Simulation summary

| Formula | Case | Method | Remark | Result |
|---|---|---|---|---|
| HF attack on SiF3-OB(OH)3⁻, a cluster representing borosilicate glass, with Si–O bond breaking in aqueous medium | explicit solvation by 3 further H2O, 1 mol dm⁻³ etchant, by an associative mechanism | PBE0-D3(BJ)/SMD//B3LYP-D4 | this method missed its lab check | ΔG(separated reactants → adduct IM3) at 25 °C -13.8 kJ/mol; ΔG(INT4) vs. separated reactants (adduct, 25 °C) -10.5 kJ/mol; Gibbs energy change from the separated reactants to the fifth transition state (Si–O bond rupture) at 25 °C 6.8 kJ/mol; Gibbs free energy of the product complex relative to the separated reactants at 25 °C -14.5 kJ/mol |
| aqueous cleavage of the Hf-O bond of Hf(OH)3-OZr(OH)3 (a cluster model of doped or mixed HfO2) by HF2⁻ | 1 M etchant, 3 more waters treated explicitly, bond from the metal to the incoming group forms first | PBE0-D3(BJ)/SMD//B3LYP-D4 | this method missed its lab check; includes the metal's uptake of water; the metal may hold too few waters; forms with a further bridge, which can be much lower, were left out | third-intermediate free energy relative to infinitely separated reactants (non-water ligand added to the metal, bond still intact, T = 25 °C) -110.7 kJ/mol; fourth transition-state free energy with respect to infinitely separated reactants (hafnium–oxygen bond cleavage, 25 °C) -64.7 kJ/mol; Gibbs free energy of the product complex relative to the separated reactants at 25 °C -97.0 kJ/mol |
| cleavage of the Si–O bond by aqueous H2F3⁻ in the Si(OH)3-OSiH3 cluster model of SiO2 | explicit solvation by 3 further H2O, 1 mol dm⁻³ etchant, by an associative mechanism | r2SCAN-D4/SMD//B3LYP-D4 | this method missed its lab check | ΔG(separated reactants → adduct IM3) at 25 °C 30.6 kJ/mol; Gibbs free energy of the product complex relative to the separated reactants at 25 °C -5.7 kJ/mol |
| H3O⁺-assisted Si–N scission of Si(OSiH3)2(NH2)-NHSiH3 (SiON cluster model) by HF in water | with 3 extra water molecules treated explicitly, 1 mol L⁻¹ preassembled etchant, via an associative pathway | LC-ωPBE-D3(BJ)/SMD//B3LYP-D4 | this method missed its lab check | ΔG(separated reactants → adduct IM3) at 25 °C -75.4 kJ/mol; fourth transition-state free energy with respect to infinitely separated reactants (silicon–nitrogen bond cleavage, 25 °C) -38.8 kJ/mol; Gibbs free energy of the product complex relative to the separated reactants at 25 °C -97.4 kJ/mol |